DFT results

According to r2SCAN meta-GGA, Si at the Σ13 (31-40)[0001] symmetric tilt grain boundary in hcp Ru (substituting for Ru 0.6 Å from the boundary plane, one solute atom per 0.83 nm²) (remark: this method missed its lab check) has a solute segregation energy, referenced to a substitutional site in bulk Ru (negative values favour segregation) of -1.45 eV.
At the DFT (PBEsol) level, interfacial Cu in the Ru(0001)/β-Si3N4(0001) coincidence-lattice supercell (Γ = 1/1.58 atoms/nm², 25:3 interface supercell, twisted by 30°, Si3N4 lattice strained 2.6% and 2.6%) (remark: not checked against measurements; an idealized interface, with no sites tried inside the Si3N4) shows a solute binding energy at the most stable site relative to a substitutional site in bulk Ru, negative if bound of -0.96 eV.
According to r2SCAN meta-GGA, nickel at the coincidence-lattice interface of ruthenium (0001) with the titanium-terminated (111) face of TiN (on the highest-compression Ru site, 1 solute per 1.01 nm², 16:13 surface-cell ratio, 13.9° in-plane rotation, TiN under 0.3% and 0.3% strain) (remark: not checked against measurements; an idealized interface, with no sites tried inside the TiN) has a solute segregation energy, referenced to a substitutional site in bulk Ru (negative values favour segregation) of -0.22 eV.
According to r2SCAN meta-GGA, molybdenum at the coincidence-lattice interface between Ru(0001) and the O-terminated (0001) face of α-quartz SiO2 (Γ = 1/0.82 atoms/nm², 13:4 interface supercell, twisted by 13.9°, SiO2 lattice strained -0.9% and -0.9%) (remark: not checked against measurements; an idealized interface, with no sites tried inside the SiO2) has a solute binding energy at the most stable site relative to a substitutional site in bulk Ru, negative if bound of -1.19 eV.